DFT results

Formula, Space group, System, Method, Remark, Result
MoP, P-6m2, "free-standing 0.92 nm diameter [10-10] nanowire, 26 atoms per repeat, as Mo13P13, 300 K, current along the wire", RPBE on rescaled r2SCAN geometries, not checked against measurements; functionals differ widely on its moments, ballistic quantum conductance at ΔE_F = -0.2 eV 3.27 G₀; ballistic quantum conductance at ΔE_F = -0.1 eV 2.77 G₀; ballistic quantum conductance at ΔE_F = +0.1 eV 3.23 G₀; ballistic quantum conductance at ΔE_F = +0.2 eV 3.34 G₀
Au, Fm-3m, "unsupported nanowire of diameter 1.31 nm with its axis along [111], made, 55 atoms per repeat, 300 K, current along the wire", PBEsol on rescaled r2SCAN geometries, not checked against measurements, ballistic quantum conductance at ΔE_F = -0.2 eV 6.02 G₀; ballistic quantum conductance at ΔE_F = -0.1 eV 7.80 G₀; ballistic quantum conductance at ΔE_F = +0.1 eV 12.8 G₀; ballistic quantum conductance at ΔE_F = +0.2 eV 11.4 G₀
TaAs, I4₁md, "unsupported nanowire of diameter 0.95 nm with its axis along [110], made, 20 atoms per repeat, as Ta10As10, 300 K, current along the wire", r²SCAN, "not checked against measurements; partly reconstructed from the ideal cut; gapped, so only thermal carriers conduct and the value is very unsure", G_ball 1.18 G₀; Sharvin conductance per unit area 0.128 ×10¹⁵ S/m²; ballistic G/A as a fraction of the bulk value 2.93; ratio of electrical conductivity to that of the bulk for a common constant relaxation time 1.09
WC, P-6m2, "unsupported nanowire of diameter 0.65 nm with its axis along [10-10], made, 16 atoms per repeat, as W8C8, 300 K, current along the wire", PBEsol on rescaled r2SCAN geometries, not checked against measurements; functionals differ widely on its moments, ballistic quantum conductance at ΔE_F = -0.2 eV 2.42 G₀; ballistic quantum conductance at ΔE_F = -0.1 eV 0.452 G₀; ballistic quantum conductance at ΔE_F = +0.1 eV 0.458 G₀; ballistic quantum conductance at ΔE_F = +0.2 eV 1.95 G₀
MoSi₂, I4/mmm, "unsupported nanowire of diameter 0.47 nm with its axis along [110], made, 6 atoms per repeat, as Mo2Si4, 300 K, current along the wire", RPBE on rescaled r2SCAN geometries, "not checked against measurements; partly reconstructed from the ideal cut; functionals differ widely on its moments; its moments gain little, and may vanish with more k-points; very sensitive to the Fermi level", ballistic quantum conductance at ΔE_F = -0.2 eV 2.95 G₀; ballistic quantum conductance at ΔE_F = -0.1 eV 2.81 G₀; ballistic quantum conductance at ΔE_F = +0.1 eV 1.13 G₀; ballistic quantum conductance at ΔE_F = +0.2 eV 1.25 G₀
RuSi, Pm-3m, "unsupported nanowire of diameter 0.57 nm with its axis along [100], made, 6 atoms per repeat, as Ru3Si3, 300 K, current along the wire", PBEsol + non-self-consistent spin-orbit coupling on rescaled r2SCAN geometries, not checked against measurements, ballistic quantum conductance at ΔE_F = -0.2 eV 1.29 G₀; ballistic quantum conductance at ΔE_F = -0.1 eV 1.64 G₀; ballistic quantum conductance at ΔE_F = +0.1 eV 3.13 G₀; ballistic quantum conductance at ΔE_F = +0.2 eV 4.31 G₀
TiAl, P4/mmm, "unsupported nanowire of diameter 0.76 nm with its axis along [110], made, indices of the four-atom cell, 8 atoms per repeat, as Al4Ti4, 300 K, current along the wire", PBEsol on rescaled r2SCAN geometries, not checked against measurements, G_ball 4.95 G₀; Sharvin conductance per unit area 0.849 ×10¹⁵ S/m²; ballistic G/A as a fraction of the bulk value 0.957; ratio of electrical conductivity to that of the bulk for a common constant relaxation time 0.728; majority-spin fraction of the ballistic conductance 53 %
RuAl, Pm-3m, "unsupported nanowire of diameter 1.47 nm with its axis along [100], made, 38 atoms per repeat, as Al19Ru19, 300 K, current along the wire", PBEsol + non-self-consistent spin-orbit coupling on rescaled r2SCAN geometries, not checked against measurements; functionals differ widely on its moments; the k-mesh may miscount a channel, G_ball 21.4 G₀; Sharvin conductance per unit area 0.987 ×10¹⁵ S/m²; ballistic G/A as a fraction of the bulk value 0.780; ratio of electrical conductivity to that of the bulk for a common constant relaxation time 0.445
Pt, Fm-3m, "unsupported nanowire of diameter 0.74 nm with its axis along [110], made, 8 atoms per repeat, 300 K, current along the wire", RPBE on rescaled PBEsol geometries, not checked against measurements; functionals differ widely on its moments, ballistic quantum conductance at ΔE_F = -0.2 eV 9.26 G₀; ballistic quantum conductance at ΔE_F = -0.1 eV 9.05 G₀; ballistic quantum conductance at ΔE_F = +0.1 eV 6.90 G₀; ballistic quantum conductance at ΔE_F = +0.2 eV 6.89 G₀
Cu, Fm-3m, "unsupported nanowire of diameter 0.61 nm with its axis along [100], made, 9 atoms per repeat, 300 K, current along the wire", RPBE on rescaled r2SCAN geometries, not checked against measurements, ballistic quantum conductance at ΔE_F = -0.2 eV 3.31 G₀; ballistic quantum conductance at ΔE_F = -0.1 eV 4.82 G₀; ballistic quantum conductance at ΔE_F = +0.1 eV 5.98 G₀; ballistic quantum conductance at ΔE_F = +0.2 eV 6.01 G₀
W, Im-3m, "unsupported nanowire of diameter 0.76 nm with its axis along [100], made, 9 atoms per repeat, 300 K, current along the wire", PBEsol + non-self-consistent spin-orbit coupling on rescaled r2SCAN geometries, not checked against measurements, G_ball 11.3 G₀; Sharvin conductance per unit area 1.96 ×10¹⁵ S/m²; ballistic G/A as a fraction of the bulk value 2.20; ratio of electrical conductivity to that of the bulk for a common constant relaxation time 1.63
PtAl, P2₁3, "unsupported nanowire of diameter 0.8 nm with its axis along [110], made, 24 atoms per repeat, as Al12Pt12, 300 K, current along the wire", r²SCAN, not checked against measurements, G_ball 2.84 G₀; Sharvin conductance per unit area 0.437 ×10¹⁵ S/m²; ballistic G/A as a fraction of the bulk value 2.23; ratio of electrical conductivity to that of the bulk for a common constant relaxation time 1.10
Ag, Fm-3m, "unsupported nanowire of diameter 0.57 nm with its axis along [100], made, 6 atoms per repeat, 300 K, current along the wire", r²SCAN, not checked against measurements; very sensitive to the Fermi level, G_ball 2.34 G₀; Sharvin conductance per unit area 0.717 ×10¹⁵ S/m²; ballistic G/A as a fraction of the bulk value 0.838; ratio of electrical conductivity to that of the bulk for a common constant relaxation time 0.649
Co, Fm-3m, "unsupported nanowire of diameter 0.59 nm with its axis along [100], made, 9 atoms per repeat, 300 K, current along the wire", r2SCAN on rescaled PBEsol geometries, not checked against measurements; another spin state competes, ballistic quantum conductance at ΔE_F = -0.2 eV 4.80 G₀; ballistic quantum conductance at ΔE_F = -0.1 eV 4.84 G₀; ballistic quantum conductance at ΔE_F = +0.1 eV 4.78 G₀; ballistic quantum conductance at ΔE_F = +0.2 eV 5.41 G₀
NbP, I4₁md, "unsupported nanowire of diameter 0.78 nm with its axis along [100], made, 10 atoms per repeat, as Nb5P5, 300 K, current along the wire", PBEsol + non-self-consistent spin-orbit coupling on rescaled r2SCAN geometries, not checked against measurements, G_ball 3.28 G₀; Sharvin conductance per unit area 0.538 ×10¹⁵ S/m²; ballistic G/A as a fraction of the bulk value 9.24; ratio of electrical conductivity to that of the bulk for a common constant relaxation time 8.32
IrAl, Pm-3m, "unsupported nanowire of diameter 0.59 nm with its axis along [100], made, 6 atoms per repeat, as Al3Ir3, 300 K, current along the wire", r²SCAN, "not checked against measurements; magnetic here, unlike the bulk, perhaps spuriously; functionals differ widely on its moments; its moments gain little, and may vanish with more k-points; a lower magnetic state may have been missed", G_ball 4.00 G₀; Sharvin conductance per unit area 1.15 ×10¹⁵ S/m²; ballistic G/A as a fraction of the bulk value 3.57; ratio of electrical conductivity to that of the bulk for a common constant relaxation time 2.73; majority-spin fraction of the ballistic conductance 50 %